At the GGA-PBEsol level, a single Al adatom at an A step (with a square microfacet) of Zr(0001) shows a distance to the nearest Zr atom (at the step's foot) of 2.81 Å and a magnitude of its Hirshfeld spin moment (at the step's foot) of 0.00 μB.